With PBE, we obtain for tetragonal Na4SeS [P4/mmm, tetragonal] (remark: doubtful: the cell isn't fully relaxed) an energy of mixing from Na2S and Na2Se in the Fm-3m structure of 8.197 meV/atom.